DFT results

Task: estimate the PBE+D3(BJ) result for an isolated sheet of ordered HfTe1.5S1.5 (Pm) (layer count 1).
Answer: nearest-neighbor distance averaged over all atoms 2.562 angstrom, separation of the outermost nuclei along the surface normal 6.500 angstrom, cell parameter a 3.677 angstrom and unit-cell parameter b 5.863 angstrom

Task: estimate the PBE result for the (100) face of ordered Hf0.5Zr0.5Se2 (I-4m2) (7.9 Å thick layer).
Answer: electron affinity χ 4.98 eV

Q: What does r²SCAN give for the (010) face of Ba3Al2Si2 (Immm) (7.7 Å thick layer) (remark: doubtful: it includes the strain energy of another functional's geometry)?
A: The surface energy γ is 0.83 J/m².

Task: estimate the PBE+D3 result for a sheet of AuCuO4F2 (C2) (1 layer).
Answer: electron affinity χ 5.53 eV

Task: estimate the PBEsol result for S_N in TiMoN2 (P-6m2) (site fraction 1/18).
Answer: cell parameter a 2.899 angstrom, c-axis length 5.393 angstrom, average bond length at the dopant site (6 nearest neighbors) 2.294 angstrom and relative change in volume per atom 2.972 %

Q: What does rev-vdW-DF2 give for an isolated sheet of CoSBr (Pmmn) (layer count 1)?
A: The nearest-neighbor distance averaged over all atoms is 2.286 angstrom, the separation of the outermost nuclei along the surface normal is 5.426 angstrom, the cell parameter a is 3.376 angstrom and the unit-cell parameter b is 4.383 angstrom.

Q: What does HSE03 give for the (110) face of cubic BSb (5.5 Å thick layer)?
A: The E_vac − E_F is 5.24 eV.

Q: What does LDA give for Si2CGe (Pmn21)?
A: The average DOS within approximately ±0.4 eV of the Fermi level is 0.160 states/eV per atom.